DFT results

Q: What does RPBE on r²SCAN+rVV10 geometries give for a shorted parallel-plate capacitor made of (0001)-oriented WZ Zn0.67Mg0.33O and (111)-oriented, carbon-terminated TaC electrodes (tFE = 8 cation layers, ordered alloy (minority-cation zigzag chains), B1-TaC strained to match the FE, single domain, abrupt electrode/FE interfaces) (remark: not checked against measurements; a band edge is near the Fermi level in r2SCAN+rVV10, so carriers may spill into the film)?
A: The electric field across the film thickness (negative when opposing the polarisation) is 9.9 MV/cm.

Task: estimate the RPBE on r²SCAN+rVV10 geometries result for a T-phase (P4mm) BaTiO3 (001) layer between two grounded Al (001) contacts (17 cation planes thick, ending in BaO, fcc Al strained to fit the film, started as one domain, polarity named as it started) (remark: not checked against measurements; the film split into two opposed domains, so its polarization and field are only means; an electrode reconstructed; sensitive to spin; carriers spilled into the film in r2SCAN+rVV10, so barriers and fields reflect a pinned band edge, not the interface; rough, as the potential in the film isn't linear).
Answer: electric field across the film thickness (negative when opposing the polarisation) -0.1 MV/cm

Task: estimate the LDA on r²SCAN+rVV10 geometries result for a shorted parallel-plate capacitor made of (0001)-oriented WZ Al0.75Y0.25N and (111)-oriented, nitrogen-terminated HfN electrodes (tFE = 8 cation layers, ordered alloy (minority-cation zigzag chains), B1-HfN strained to match the FE, single domain, abrupt electrode/FE interfaces) (remark: not checked against measurements; an electrode reconstructed).
Answer: electric field across the film thickness (negative when opposing the polarisation) -4.0 MV/cm

Task: estimate the LDA on r²SCAN+rVV10 geometries result for a short-circuited Ru(0001)/wurtzite Al0.67Sc0.33N(0001)/Ru(0001) capacitor (8 cation planes thick, ordered alloy with zigzag chains of the rarer cation, hcp Ru strained to fit the film, abrupt single-domain model, with 1/3 N added for each outermost cation at its top interface, polarized toward the top interface) (remark: not checked against measurements).
Answer: electric field across the film thickness (negative when opposing the polarisation) 2.7 MV/cm

Q: What does RPBE on r²SCAN+rVV10 geometries give for a ferroelectric Pca2_1 Hf0.5Zr0.5O2(001) film sandwiched between W(111) electrodes under short-circuit conditions (sharp-interface monodomain model, 8 cation planes, ordered alloy supercell, W (bcc, Im-3m) strained to the film's in-plane cell, cubic fluorite reference for P) (remark: not checked against measurements; the electrode is strained by up to 6.7%)?
A: The electric field across the film thickness (negative when opposing the polarisation) is 5.1 MV/cm.

Task: estimate the TASK on r²SCAN+rVV10 geometries result for a shorted capacitor of wurtzite Al0.67Sc0.33N (0001) between Mo(110) electrodes (8 cation planes thick, ordered alloy with zigzag chains of the rarer cation, bcc Mo strained to fit the film, abrupt single-domain model, with Ru in place of the metal of the electrode's first plane at its top interface, polarized toward the top interface) (remark: not checked against measurements; an electrode reconstructed).
Answer: electric field across the film thickness (negative when opposing the polarisation) 1.7 MV/cm

Task: estimate the RPBE on r²SCAN+rVV10 geometries result for a zero-bias junction of FE HfO2(001) (Pca2_1) with Zr-terminated ZrB2(0001) on both sides (MFM stack with abrupt interfaces, single-domain FE of 8 cation layers, AlB2-type ZrB2 strained to the FE lattice, P counted from nonpolar cubic fluorite) (remark: not checked against measurements).
Answer: electric field across the film thickness (negative when opposing the polarisation) -3.5 MV/cm

Q: What does PBEsol on r²SCAN+rVV10 geometries give for a ferroelectric Pca2_1 Hf0.5Zr0.5O2(111) film sandwiched between Ru(0001) electrodes under short-circuit conditions (6 cation planes thick, ordered alloy, hcp Ru strained to fit the film, single domain, polarization counted from cubic fluorite, with Ga in place of all the outermost cations and 1/2 O removed for each outermost cation at its top interface, polarized away from the top interface) (remark: not checked against measurements)?
A: The electric field across the film thickness (negative when opposing the polarisation) is -1.2 MV/cm.

Q: What does TASK on r²SCAN+rVV10 geometries give for a shorted capacitor of polar (Pca21) Hf0.5Zr0.5O2 (001) between Ti-ended TiN(111) electrodes (8 cation planes thick, ordered alloy, rock-salt TiN strained to fit the film, abrupt single-domain model, polarization counted from cubic fluorite, with Ru in place of the metal of the electrode's first plane at its top interface, polarized away from the top interface) (remark: not checked against measurements; the film became distorted at an interface)?
A: The electric field across the film thickness (negative when opposing the polarisation) is -6.6 MV/cm.

Q: What does self-consistent HSE06 on r²SCAN+rVV10 geometries give for a T-phase (P4mm) BaTiO3 (001) layer between two grounded Cr (001) contacts (17 cation layers, TiO2-terminated, bcc Cr strained to match the film, abrupt interfaces, single domain) (remark: not checked against measurements; sensitive to spin; carriers spilled into the film in r2SCAN+rVV10, so barriers and fields reflect a pinned band edge, not the interface; a hybrid is unreliable in the metal)?
A: The electric field across the film thickness (negative when opposing the polarisation) is -2.4 MV/cm.

Q: What does RPBE on r²SCAN+rVV10 geometries give for a wurtzite Al0.86B0.14N(0001) thin film sandwiched between MoSi2(110) electrodes under short-circuit conditions (8 cation planes thick, ordered alloy with zigzag chains of the rarer cation, tetragonal MoSi2 strained to fit the film, abrupt single-domain model) (remark: not checked against measurements; an electrode reconstructed)?
A: The electric field across the film thickness (negative when opposing the polarisation) is -1.9 MV/cm.

Task: estimate the TASK on r²SCAN+rVV10 geometries result for a short-circuited Ru(0001)/wurtzite AlN(0001)/Ru(0001) capacitor (8 cation planes thick, hcp Ru strained to fit the film, abrupt single-domain model, with 1 N added for each outermost cation at its top interface, polarized toward the top interface) (remark: not checked against measurements).
Answer: electric field across the film thickness (negative when opposing the polarisation) 0.8 MV/cm

Q: What does r²SCAN+rVV10 give for a shorted capacitor of wurtzite Al0.67Sc0.33N (0001) on Mo(110) and under Ti-ended TiN(111) (8 cation planes thick, ordered alloy with zigzag chains of the rarer cation, bcc Mo and rock-salt TiN strained to fit the film, abrupt single-domain model, polarized away from the top interface) (remark: not checked against measurements; the top electrode is strained by up to 5.6%)?
A: The electric field across the film thickness (negative when opposing the polarisation) is 4.4 MV/cm.

Q: What does RPBE on r²SCAN+rVV10 geometries give for a short-circuited Hf(0001)/wurtzite Ga0.67Sc0.33N(0001)/Hf(0001) capacitor (8 cation layers thick, ordered alloy with zigzag minority-cation chains, hcp Hf strained to match the film, single domain) (remark: not checked against measurements; an interface reacted; rough, as the potential in the film isn't linear)?
A: The electric field across the film thickness (negative when opposing the polarisation) is 2.2 MV/cm.

Task: estimate the LDA on r²SCAN+rVV10 geometries result for a shorted capacitor of polar (Pca21) Hf0.5Zr0.5O2 (001) on Ti-ended TiN(111) and under Pd(111) (8 cation planes thick, ordered alloy, rock-salt TiN and fcc Pd strained to fit the film, abrupt single-domain model, polarization counted from cubic fluorite, polarized away from the top interface) (remark: not checked against measurements; the top electrode is strained by up to 5.4%; the film became distorted at an interface).
Answer: electric field across the film thickness (negative when opposing the polarisation) -8.6 MV/cm

Q: What does LDA on r²SCAN+rVV10 geometries give for a ferroelectric Pca2_1 ZrO2(001) film sandwiched between W(110) electrodes under short-circuit conditions (8 cation planes thick, bcc W strained to fit the film, abrupt single-domain model, polarization counted from cubic fluorite, with 1/2 O removed and 1/2 N added for each outermost cation at its top interface, polarized away from the top interface) (remark: not checked against measurements)?
A: The electric field across the film thickness (negative when opposing the polarisation) is 2.2 MV/cm.

Task: estimate the RPBE on r²SCAN+rVV10 geometries result for a shorted parallel-plate capacitor made of (0001)-oriented WZ Ga0.67Sc0.33N and (001)-oriented, aluminum-terminated RuAl electrodes (8 cation monolayers, alloy ordered with zigzag chains of the minor cation, misfit taken up by straining the CsCl-type RuAl, atomically abrupt interfaces, no domain walls) (remark: not checked against measurements).
Answer: electric field across the film thickness (negative when opposing the polarisation) -1.2 MV/cm

Task: estimate the RPBE on r²SCAN+rVV10 geometries result for a shorted capacitor of polar (Pca21) HfO2 (001) between Si-ended WSi2(001) electrodes (8 cation planes thick, tetragonal WSi2 strained to fit the film, abrupt single-domain model, polarization counted from cubic fluorite) (remark: not checked against measurements).
Answer: electric field across the film thickness (negative when opposing the polarisation) 5.4 MV/cm

Q: What does LDA on r²SCAN+rVV10 geometries give for a short-circuited Hf(0001)/wurtzite ZnO(0001)/Hf(0001) capacitor (t = 8 cation planes, hcp Hf with in-plane lattice set to the film's, uniformly polarized) (remark: not checked against measurements; an interface reacted; sensitive to the k-mesh; a band edge is near the Fermi level in r2SCAN+rVV10, so carriers may spill into the film)?
A: The electric field across the film thickness (negative when opposing the polarisation) is 1.3 MV/cm.

Task: estimate the PBEsol on r²SCAN+rVV10 geometries result for a shorted capacitor of tetragonal (P4mm) PbZr0.5Ti0.5O3 (001) between Ni-ended NiAl(001) electrodes (16 cation planes thick, ending in (Zr,Ti)O2 below and PbO above, ordered alloy, CsCl-type NiAl strained to fit the film, abrupt single-domain model, polarized away from the top interface) (remark: not checked against measurements; carriers spilled into the film in r2SCAN+rVV10, so barriers and fields reflect a pinned band edge, not the interface).
Answer: electric field across the film thickness (negative when opposing the polarisation) -5.2 MV/cm

Q: What does PBEsol on r²SCAN+rVV10 geometries give for a wurtzite Al0.67Sc0.33N(0001) film sandwiched between two Pt(111) electrodes under short-circuit boundary conditions (8 cation planes thick, ordered alloy with zigzag chains of the rarer cation, fcc Pt strained to fit the film, abrupt single-domain model, with 1 N removed and 1 O added for each outermost cation at its top interface, polarized toward the top interface) (remark: not checked against measurements; a band edge is near the Fermi level in r2SCAN+rVV10, so carriers may spill into the film)?
A: The electric field across the film thickness (negative when opposing the polarisation) is -8.5 MV/cm.

Task: estimate the TASK on r²SCAN+rVV10 geometries result for a ferroelectric Pca2_1 HfO2(111) film sandwiched between Ru(0001) electrodes under short-circuit conditions (6 cation planes thick, hcp Ru strained to fit the film, abrupt single-domain model, polarization counted from cubic fluorite, with 1/2 F added for each outermost cation at its top interface, polarized toward the top interface) (remark: not checked against measurements).
Answer: electric field across the film thickness (negative when opposing the polarisation) 0.6 MV/cm

Q: What does r²SCAN+rVV10 give for a shorted MIM structure with iridium-terminated IrAl(001) plates and a (001)-oriented P4mm PbZr0.5Ti0.5O3 insulator (16 cation planes thick, ending in (Zr,Ti)O2 below and PbO above, ordered alloy, CsCl-type IrAl strained to fit the film, abrupt single-domain model, polarized toward the top interface) (remark: not checked against measurements; the electrode is strained by up to 5.7%; sensitive to the k-mesh)?
A: The electric field across the film thickness (negative when opposing the polarisation) is -0.3 MV/cm.

Q: What does PBEsol on r²SCAN+rVV10 geometries give for a short-circuited RuO2(101)/P4mm-PbZr0.5Ti0.5O3(001)/RuO2(101) heterostructure with O-terminated RuO2 at both interfaces (11 cation planes thick, ending in (Zr,Ti)O2, ordered alloy, rutile RuO2 strained to fit the film, abrupt single-domain model) (remark: not checked against measurements; the electrode is strained by up to 5.5%; an electrode reconstructed; sensitive to spin)?
A: The electric field across the film thickness (negative when opposing the polarisation) is -5.0 MV/cm.